At the r2SCAN+rVV10 level, Sr3Ni in Cmcm shows a layer thickness between outermost nuclei of 4.33 Å, a layer spacing in the crystal of 6.97 Å and a shortest contact between layers of 4.34 Å.

According to r2SCAN+rVV10, Ta₂CuS₄ in P3m1 has a layer thickness between outermost nuclei of 9.63 Å, a layer strain when freed of 0.0 %, a layer spacing in the crystal of 12.68 Å and a shortest contact between layers of 3.61 Å.